Q: What does HSE06 on r²SCAN geometries give for an O atom (bonded to 3 In; 3.79 Å from the defect) at an O vacancy (charge 0; the missing O was bonded to 4 In; nearest metals In at 1.8 Å, In at 2.0 Å, In at 2.4 Å, In at 2.6 Å and In at 3.3 Å) in amorphous In-Ga-O with In:Ga = 3:1 (remark: such values missed their lab check; a learned potential made the glass; it may ionize in a larger cell)?
A: The nuclear quadrupole coupling constant C_Q of ¹⁷O is 4.81 MHz.

Q: What does HSE06-D3(BJ)//r²SCAN+rVV10 give for the reaction Zr* + 4 F* + 3 H2(g) → Zr vacancy + ZrH3F(g) + 3 HF(g) at a top Zr atom (originally bonded to 6 F; already out on the surface, 6.4 Å from its lattice site) on fluorinated monoclinic ZrO₂(1̄11) surface at a F coverage of 18.0 nm⁻² (after surface restructuring, in a cell of 1.33 nm²) (remark: r2SCAN+rVV10 missed its lab check on which materials etch; the surface has many rebuilt forms, and lower ones may exist; the surface is metastable, as it has a lower form)?
A: The ΔE_rxn per atom removed (overall reaction) is 9.01 eV.

Task: estimate the r2SCAN meta-GGA result for Bᵢ diffusion in ZrC (Fm3̄m, no. 225) (B in 2-fold C coordination at the rate-determining saddle point for three-dimensional diffusion).
Answer: d_min(B-C) 1.48 Å, shortest distance from B to any C site of the undistorted host lattice 1.66 Å and site-to-site distance d for the B jump 2.05 Å

Task: estimate the transition-state theory on HSE06-D3(BJ)//r²SCAN+rVV10 result for the reaction GeH3SiH3(g) → GeH3* + SiH3* (dissociative adsorption) at two bonded surface atoms (bare Ge and bare Ge) on otherwise H-terminated Ge(110) (surface cell area 1.36 nm²) (remark: r2SCAN+rVV10 missed its lab check on barriers; a lower path may exist).
Answer: log10 of the number of barrier crossings per second per free site from the gas at 1 Torr, 300 °C 1.3, log10 of the number of barrier crossings per second per free site from the gas at 1 Torr, 400 °C 1.3, log10 of the number of barrier crossings per second per free site from the gas at 1 Torr, 500 °C 1.3, log10[k(300 °C)/s⁻¹], starting from the adsorbed state 7.2, log10[k(400 °C)/s⁻¹], starting from the adsorbed state 7.9 and log10[k(500 °C)/s⁻¹], starting from the adsorbed state 8.4

Task: estimate the ωB97M-V/SMD//B3LYP-D4 result for the SiF₃-CF₃ cluster (modelling a low-k film, as deposited or after a plasma) undergoing Si-C bond cleavage by HF₂⁻ in water (associative pathway, 3 additional explicit waters, etchant concentration 1 mol/L) (remark: this method missed its lab check).
Answer: overall free-energy barrier ΔG‡ (25 °C, largest climb from the reactants or any earlier minimum) 106.5 kJ/mol and log10 of the per-bond transition state theory rate in s⁻¹ at 25 °C in 1 M etchant -5.9

Q: What does r2SCAN meta-GGA give for GaAs (F-43m) with Sn on 6.25% of the As sites (1.4×10²¹ cm⁻³) (periodic array of neutral dopants, at the undoped r2SCAN lattice)?
A: The average relative lattice constant change expected on relaxing the supercell is 0.556 % and the linear lattice strain per unit dopant concentration is 4.05 Å3.

Task: estimate the DD-PBE0 on HSE06 geometries result for substitutional barium on the zirconium site in baddeleyite (ZrO₂) (charge -1, spin 1/2, about C1 symmetry, nucleus: Zr with 7 O at 2.02 to 2.35 Å, 2.14 Å from the atom with the most spin) (remark: this charge is never the stable one).
Answer: quadrupolar coupling constant of ⁹¹Zr -25.9 MHz and spin-up minus spin-down electron count in the atom's Voronoi cell 0.003 electrons

Task: estimate the HSE06 on r²SCAN geometries result for an O atom (neighbours In at 2.10 Å (which has 5 O), In at 2.22 Å (6 O), In at 2.28 Å (6 O), In at 2.31 Å (5 O); 2.45 Å from the defect) at an O vacancy holding one H (charge +1; as H on metal; the missing O was bonded to 3 In and 1 Zn; nearest metals In at 1.8 Å, In at 2.0 Å, Zn at 2.2 Å, In at 2.4 Å and In at 3.4 Å) in amorphous In-Zn-O with In:Zn = 5:1 (remark: such values missed their lab check; a learned potential made the glass; includes a lasting rearrangement of the glass; the sign means little, as η is near 1).
Answer: nuclear quadrupole coupling constant C_Q of ¹⁷O 1.42 MHz and η_Q 0.81